Calculated properties

At the rev-vdW-DF2//r²SCAN+rVV10 level, a neutral N atom on C's site in H-covered diamond(001)-2×1 (1.01 nm² supercell) (remark: r2SCAN+rVV10 missed its lab check; a carrier lies partly on the slab's underside; includes a rearrangement of the surface) shows an energy of the atom in the second layer relative to the ninth layer of -0.43 eV, an E_seg(9→3), inter-row site, negative = favourable of -0.08 eV, an E(layer 3, under a dimer row) − E(layer 9) of -0.77 eV and a ΔE_seg (L9 → L4, trough site between dimer rows), <0 favourable of -0.21 eV.

According to r²SCAN+rVV10, a neutral C atom on Si's site in clean Si(001)-2×1, with its top layer of Ge (2.36 nm² cell) (remark: this method missed its lab check) has an energy of the atom in the second layer relative to the ninth layer of -0.09 eV, an E_seg(9→3), inter-row site, negative = favourable of 0.22 eV, an E(layer 3, under a dimer row) − E(layer 9) of -0.64 eV, a ΔE_seg (L9 → L4, trough site between dimer rows), <0 favourable of 0.17 eV, a ΔE_seg (L9 → L4, sub-dimer-row site), <0 favourable of -0.56 eV and an E_seg, 9th → 6th layer (negative if favorable) of -0.06 eV.

According to RPBE//r²SCAN+rVV10, a neutral C atom on Ge's site in 2×1-reconstructed clean Ge(001) surface at −3.0% biaxial in-plane strain (1.20 nm² supercell) (remark: r2SCAN+rVV10 missed its lab check; includes a rearrangement of the surface) has an energy of the atom in the second layer relative to the ninth layer of -0.39 eV.

According to r²SCAN+rVV10, a neutral Sn atom on Si's site in clean Si(001)-2×1, with its top layer of P (cell area 2.36 nm²) (remark: this method missed its lab check) has a segregation energy from the ninth atomic layer to the second atomic layer (negative if favourable) of -0.57 eV, a segregation energy from the ninth atomic layer to the third atomic layer (between the dimer rows) (negative if favourable) of -0.50 eV, a segregation energy from the ninth atomic layer to the fourth atomic layer (between the dimer rows) (negative if favourable) of -0.34 eV, a segregation energy from the ninth atomic layer to the fourth atomic layer (under a dimer row) (negative if favourable) of 0.28 eV and a segregation energy from the ninth atomic layer to the sixth atomic layer (negative if favourable) of -0.02 eV.

According to RPBE//r²SCAN+rVV10, a neutral Te atom on Si's site in Cl-covered Si(001)-2×1 (2.36 nm² supercell) (remark: r2SCAN+rVV10 missed its lab check) has an energy of the atom in the second layer relative to the ninth layer of -0.36 eV, an E_seg(9→3), inter-row site, negative = favourable of -0.06 eV, a ΔE_seg (L9 → L4, trough site between dimer rows), <0 favourable of -0.15 eV, a ΔE_seg (L9 → L4, sub-dimer-row site), <0 favourable of 0.00 eV, an E_seg, 9th → 6th layer (negative if favorable) of 0.02 eV and a segregation energy from the ninth atomic layer to the top atomic layer, with that site's Cl gone to the gas as ½ Cl2 (negative if favourable) of -0.28 eV.

At the rev-vdW-DF2//r²SCAN+rVV10 level, a neutral C atom on Si's site in clean Si(001)-2×1 terminated by a monolayer of As (2.36 nm² supercell) (remark: r2SCAN+rVV10 missed its lab check) shows an energy of the atom in the second layer relative to the ninth layer of 0.57 eV, an E_seg(9→3), inter-row site, negative = favourable of 0.54 eV, an E(layer 3, under a dimer row) − E(layer 9) of -0.82 eV, a ΔE_seg (L9 → L4, trough site between dimer rows), <0 favourable of 0.33 eV, a ΔE_seg (L9 → L4, sub-dimer-row site), <0 favourable of -0.50 eV and an E_seg, 9th → 6th layer (negative if favorable) of -0.03 eV.

According to r²SCAN+rVV10, a neutral Sb atom on Si's site in clean Si(001)-2×1 terminated by a monolayer of Sb (2.36 nm² supercell) (remark: this method missed its lab check) has an energy of the atom in the second layer relative to the ninth layer of -0.20 eV, an E_seg(9→3), inter-row site, negative = favourable of -0.04 eV, a ΔE_seg (L9 → L4, trough site between dimer rows), <0 favourable of -0.06 eV, a ΔE_seg (L9 → L4, sub-dimer-row site), <0 favourable of 0.09 eV and an E_seg, 9th → 6th layer (negative if favorable) of -0.01 eV.

According to rev-vdW-DF2//r²SCAN+rVV10, a neutral In atom on Si's site in clean Si(001)-2×1 terminated by a monolayer of Sb (2.36 nm² supercell) (remark: r2SCAN+rVV10 missed its lab check) has an energy of the atom in the second layer relative to the ninth layer of -0.78 eV, an E_seg(9→3), inter-row site, negative = favourable of -0.50 eV, a ΔE_seg (L9 → L4, trough site between dimer rows), <0 favourable of -0.33 eV, a ΔE_seg (L9 → L4, sub-dimer-row site), <0 favourable of 0.14 eV and an E_seg, 9th → 6th layer (negative if favorable) of -0.04 eV.

At the rev-vdW-DF2//r²SCAN+rVV10 level, a neutral N atom on Si's site in 2×1-reconstructed clean Si(001) (2.36 nm² supercell) (remark: r2SCAN+rVV10 missed its lab check; includes a rearrangement of the surface; the dopant has lost some of that site's bonds) shows an energy of the atom in the second layer relative to the ninth layer of -0.99 eV.

At the rev-vdW-DF2//r²SCAN+rVV10 level, a neutral Sn atom on Si's site in clean Si(001)-2×1 terminated by a monolayer of Sb (2.36 nm² supercell) (remark: r2SCAN+rVV10 missed its lab check) shows an energy of the atom in the second layer relative to the ninth layer of -0.36 eV, an E_seg(9→3), inter-row site, negative = favourable of -0.28 eV, a ΔE_seg (L9 → L4, trough site between dimer rows), <0 favourable of -0.19 eV, a ΔE_seg (L9 → L4, sub-dimer-row site), <0 favourable of 0.12 eV and an E_seg, 9th → 6th layer (negative if favorable) of -0.01 eV.

At the r²SCAN+rVV10 level, a neutral Ga atom on Si's site in clean Si(001)-2×1, with its top layer of Sb (2.36 nm² cell) (remark: this method missed its lab check) shows an energy of the atom in the second layer relative to the ninth layer of -0.34 eV, an E_seg(9→3), inter-row site, negative = favourable of -0.22 eV, a ΔE_seg (L9 → L4, trough site between dimer rows), <0 favourable of -0.13 eV, a ΔE_seg (L9 → L4, sub-dimer-row site), <0 favourable of 0.07 eV and an E_seg, 9th → 6th layer (negative if favorable) of -0.02 eV.

According to RPBE//r²SCAN+rVV10, a neutral In atom on Si's site in clean Si(001)-2×1 terminated by a monolayer of Ge (2.36 nm² supercell) (remark: r2SCAN+rVV10 missed its lab check; may include the trapping of the dopant's carrier) has an energy of the atom in the second layer relative to the ninth layer of -1.00 eV, an E_seg(9→3), inter-row site, negative = favourable of -0.55 eV, an E(layer 3, under a dimer row) − E(layer 9) of -0.64 eV, a ΔE_seg (L9 → L4, trough site between dimer rows), <0 favourable of -0.42 eV and an E_seg, 9th → 6th layer (negative if favorable) of -0.08 eV.

According to RPBE//r²SCAN+rVV10, a neutral As atom on Si's site in clean Si(001)-2×1 terminated by a monolayer of Ge (2.36 nm² supercell) (remark: r2SCAN+rVV10 missed its lab check; may include the trapping of the dopant's carrier) has an energy of the atom in the second layer relative to the ninth layer of -0.50 eV, an E_seg(9→3), inter-row site, negative = favourable of -0.16 eV, an E(layer 3, under a dimer row) − E(layer 9) of -0.26 eV, a ΔE_seg (L9 → L4, trough site between dimer rows), <0 favourable of -0.17 eV, a ΔE_seg (L9 → L4, sub-dimer-row site), <0 favourable of -0.29 eV and an E_seg, 9th → 6th layer (negative if favorable) of -0.11 eV.

According to rev-vdW-DF2//r²SCAN+rVV10, a neutral Ga atom on Si's site in clean Si(001)-2×1, with its top layer of Ge (2.36 nm² cell) (remark: r2SCAN+rVV10 missed its lab check; may include the trapping of the dopant's carrier) has an energy of the atom in the second layer relative to the ninth layer of -0.32 eV, an E_seg(9→3), inter-row site, negative = favourable of -0.24 eV, an E(layer 3, under a dimer row) − E(layer 9) of -0.31 eV, a ΔE_seg (L9 → L4, trough site between dimer rows), <0 favourable of -0.17 eV, a ΔE_seg (L9 → L4, sub-dimer-row site), <0 favourable of -0.06 eV and an E_seg, 9th → 6th layer (negative if favorable) of -0.04 eV.

At the HSE06-D3(BJ)//r²SCAN+rVV10 level, a neutral C atom on Si's site in clean Si(001)-2×1, with its top layer of P (2.36 nm² cell) (remark: r2SCAN+rVV10 missed its lab check) shows an energy of the atom in the second layer relative to the ninth layer of 1.00 eV, an E_seg(9→3), inter-row site, negative = favourable of 0.92 eV, an E(layer 3, under a dimer row) − E(layer 9) of -1.15 eV, a ΔE_seg (L9 → L4, trough site between dimer rows), <0 favourable of 0.52 eV, a ΔE_seg (L9 → L4, sub-dimer-row site), <0 favourable of -0.68 eV and an E_seg, 9th → 6th layer (negative if favorable) of -0.03 eV.